Calculated properties

## [Pt(OH)₆]²⁻ in aqueous solution, octahedral, singlet
ωB97M-V/SMD//B3LYP-D4 with no outer waters results
HOMO energy: -9.100 eV
LUMO energy (may be a diffuse state): 0.938 eV
continuum solvation energy: -931.5 kJ/mol
dipole moment (about the center of mass): 0.03 D

## aqueous [HfCl2(OH)4]²⁻, octahedral, singlet
ωB97M-V/SMD//B3LYP-D4 with no outer waters results
HOMO energy: -9.461 eV
LUMO energy (may be a diffuse state): 0.772 eV
continuum solvation energy: -800.7 kJ/mol
dipole moment (about the center of mass): 2.18 D

## aqueous [Zn(CH2N5)(OH)(H2O)2], distorted tetrahedral, singlet, ligand bound by 1 ring N; ligand, in any protonation state: 5-aminotetrazolate
ωB97M-V/SMD//B3LYP-D4 with no outer waters results
HOMO energy: -9.357 eV
LUMO energy (may be a diffuse state): 0.540 eV
continuum solvation energy: -220.4 kJ/mol
dipole moment: 20.31 D

## [Fe(C₆H₆O₇)(H₂O)₄]⁺(aq), octahedral, sextet, ligand bound by 1 alcohol O and 1 carboxyl O, protonated at carboxyl O ×2; ligand, in any protonation state: citrate
ωB97M-V/SMD//B3LYP-D4 with no outer waters results
HOMO energy: -9.818 eV
LUMO energy (may be a diffuse state): -1.146 eV
continuum solvation energy: -405.6 kJ/mol
dipole moment (about the center of mass): 18.18 D

## aqueous [Co(C2H6O7P2)(H2O)4]⁺, octahedral, singlet, ligand bound by 2 phosphoryl O, protonated at alcohol O and phosphoryl O ×2; ligand, in any protonation state: 1-hydroxyethane-1,1-diphosphonate
ωB97M-V/SMD//B3LYP-D4 with no outer waters results
HOMO energy: -10.205 eV
LUMO energy (may be a diffuse state): -0.842 eV
continuum solvation energy: -383.7 kJ/mol
dipole moment (about the center of mass): 17.01 D

## aqueous-phase [NbO(C₄H₄O₆)(OH)₂]−, distorted octahedral, singlet, ligand bound by 1 alcohol OH and 2 carboxyl O, protonated at alcohol O and coordinated alcohol O; ligand, in any protonation state: L-tartrate
ωB97M-V/SMD//B3LYP-D4 with no outer waters results
HOMO energy: -10.098 eV
LUMO energy (may be a diffuse state): 0.663 eV
continuum solvation energy: -300.9 kJ/mol
dipole moment (about the center of mass): 12.26 D

## aqueous C7H7N2⁺, singlet, protonated at ring N ×2; ligand, in any protonation state: benzimidazole
ωB97M-V/SMD//B3LYP-D4 with no outer waters results
HOMO energy: -9.436 eV
LUMO energy (may be a diffuse state): 0.563 eV
continuum solvation energy: -250.8 kJ/mol
dipole moment (about the center of mass): 7.61 D

## aqueous [SnCl2(OH)]⁻, trigonal pyramidal, singlet
ωB97M-V/SMD//B3LYP-D4 with no outer waters results
HOMO energy: -8.642 eV
LUMO energy (may be a diffuse state): 0.825 eV
continuum solvation energy: -218.7 kJ/mol
dipole moment (about the center of mass): 4.88 D

## [Ta(SO₄)(OH)₃(H₂O)₂] in water, distorted octahedral, singlet, ligand bound by 1 sulfuryl O; ligand, in any protonation state: sulfate
ωB97M-V/SMD//B3LYP-D4 with no outer waters results
HOMO energy: -10.477 eV
LUMO energy (may be a diffuse state): 0.611 eV
continuum solvation energy: -225.3 kJ/mol
dipole moment: 18.19 D

## [Ga(C₂H₇O₇P₂)(H₂O)₄]²⁺ complex in water, octahedral, singlet, ligand bound by 2 phosphoryl O, protonated at alcohol O and phosphoryl O ×3; ligand, in any protonation state: 1-hydroxyethane-1,1-diphosphonate
ωB97M-V/SMD//B3LYP-D4 with no outer waters results
HOMO energy: -10.657 eV
LUMO energy (may be a diffuse state): 0.242 eV
continuum solvation energy: -954.9 kJ/mol
dipole moment (about the center of mass): 23.03 D

## [Zn(HO₂)(H₂O)₅]⁺(aq), octahedral, singlet, ligand bound by 1 O, protonated at O; ligand, in any protonation state: peroxide
ωB97M-V/SMD//B3LYP-D4 with no outer waters results
HOMO energy: -9.306 eV
LUMO energy (may be a diffuse state): 0.501 eV
continuum solvation energy: -355.2 kJ/mol
dipole moment (about the center of mass): 7.59 D

## [Fe(C₃H₄N₂)(OH)(H₂O)₄]⁺(aq), octahedral, quintet, ligand bound by 1 ring N, protonated at ring N; ligand, in any protonation state: imidazole
ωB97M-V/SMD//B3LYP-D4 with no outer waters results
HOMO energy: -8.188 eV
LUMO energy (may be a diffuse state): 0.525 eV
continuum solvation energy: -293.1 kJ/mol
dipole moment (about the center of mass): 7.36 D